## tetragonal tantalum tetratelluride (TaTe4) [P4/mcc], strained +2.25% in shear between [110] and [001]
optB88-vdW results
E_strain: 0.554 meV per atom
shear stress σ_s: 0.268 GPa

## monoclinic PbSi5 [C2/m], biaxially strained by -1.2% in the (001) plane
PBEsol results
E_strain: 2.952 meV per atom
half-trace of the in-plane stress tensor (compression negative): -1.748 GPa

## tetragonal Bi2MgO6 [P42/mnm], uniaxial strain ∥ [001]: +3%
r2SCAN results
E_strain: 7.326 meV per atom
uniaxial stress (tension positive): 6.012 GPa

## tetragonal Bi4Sr4Rb3K [I4mm], biaxially strained by +1.2% in the (001) plane
r2SCAN results
E_strain: 0.902 meV per atom
half-trace of the in-plane stress tensor (compression negative): 0.247 GPa

## trigonal In2ScN3 [P-3m1], under biaxial strain of -1.5% in the (0001) plane, other dimensions fixed
r2SCAN results
E_strain: 9.345 meV per atom
half-trace of the in-plane stress tensor (compression negative): -7.915 GPa

## hexagonal NaBC [P63/mmc], biaxially strained by -1.5% in the (0001) plane
TM results
E_strain: 8.327 meV per atom
half-trace of the in-plane stress tensor (compression negative): -9.635 GPa

## ZrCoAs [F-43m], -1.2% biaxial strain in the (001) plane
LDA results
E_strain: 5.238 meV per atom
half-trace of the in-plane stress tensor (compression negative): -4.467 GPa

## rhombohedral ordered HgSe0.75Te0.25 [R3m], biaxially strained by +2.4% in the (11-20) plane
PBEsol results
E_strain: 7.605 meV per atom
half-trace of the in-plane stress tensor (compression negative): 1.703 GPa

## stishovite (SiO2) [P42/mnm], -3% uniaxial strain along [100]
BKS (force field) results
E_strain: 11.34 meV per atom
uniaxial stress (tension positive): -15.80 GPa

## zinc-blende beryllium sulfide [F-43m], biaxially strained by -1.5% in the (111) plane
WC results
E_strain: 5.219 meV per atom
half-trace of the in-plane stress tensor (compression negative): -3.675 GPa

## orthorhombic Cd4ZnSSe4 [Imm2], strained +4.5% in shear between [100] and [010]
MACE-MPA-0 (machine-learned potential) results
E_strain: 1.477 meV per atom
shear stress σ_s: 0.372 GPa

## orthorhombic ordered Mg0.75Zn0.25O [Pmmm], uniaxial strain ∥ [010]: -3%
PET-OMAD-S+D3(BJ) (machine-learned potential) results
E_strain: 7.444 meV per atom
uniaxial stress (tension positive): -8.966 GPa

## zinc selenide (ZnSe), uniaxial strain ∥ [110]: +0.75%
LDA+U results
E_strain: 0.279 meV per atom
uniaxial stress (tension positive): 0.633 GPa

## tetragonal Cs2GeCl5I [I4mm], biaxially strained by -0.75% in the (110) plane
PET-OMAD-S (machine-learned potential) results
E_strain: 0.224 meV per atom
half-trace of the in-plane stress tensor (compression negative): -0.157 GPa

## half-Heusler PtHfGe, under biaxial strain of +2.4% in the (111) plane, other dimensions fixed
PBEsol results
E_strain: 22.75 meV per atom
half-trace of the in-plane stress tensor (compression negative): 8.140 GPa

## wurtzite aluminum arsenide [P63mc], ε = +2.4% along [0001], all other strain components zero
PBEsol results
E_strain: 5.811 meV per atom
uniaxial stress (tension positive): 3.362 GPa